CoFeMnNi (Pmm2)
functional: WC
remark: doubtful: it includes the strain energy of another functional's geometry
formation energy: 0.0 eV per atom

AlCuMo2S8 (P2)
functional: PBE
formation energy: -0.4 eV per atom

AgBiNb2O6 (Pmm2)
functional: PBEsol
formation energy: -1.9 eV per atom

Ba3O9Ti2Zr (Pmm2)
functional: SevenNet-0 (machine-learned potential)
formation energy: -3.2 eV per atom

lanthanum titanium trioxide (P3m1)
functional: MACE-MPA-0 (machine-learned potential)
formation energy: -3.1 eV per atom

Al3LaPd (I4mm)
functional: r2SCAN
formation energy: -0.8 eV per atom

CaO6Si2Zn clinopyroxene
functional: LDA
formation energy: -3.0 eV per atom

AlHf2NbO8 (I-4)
functional: r2SCAN
formation energy: -3.4 eV per atom

LaPbAlNbO6 (F-43m)
functional: MACE-MPA-0 (machine-learned potential)
formation energy: -2.7 eV per atom

ordered SrHf0.5Ti0.5O3 (Pmm2)
functional: PBE
remark: doubtful: it includes the strain energy of another functional's geometry
formation energy: -3.3 eV per atom

Fe9GePt2 (Cmmm)
functional: PBE
formation energy: -0.1 eV per atom

MgLa2O4 (I4/mmm)
functional: rSCAN
remark: doubtful: it includes the strain energy of another functional's geometry
formation energy: -3.5 eV per atom

ordered ZrS0.5Se0.75Te0.75 (P3m1)
functional: r2SCAN
remark: doubtful: it includes the strain energy of another functional's geometry
formation energy: -1.3 eV per atom

GaGe2Si (P1), P1 order with 62% unlike pairs
functional: MACE-MPA-0 (machine-learned potential)
formation energy: 0.2 eV per atom

AuO2Sc (P63/mmc)
functional: PBEsol
formation energy: -2.3 eV per atom

bismuth diselenide (P63/mmc)
functional: PBE+D3(BJ)
formation energy: -0.1 eV per atom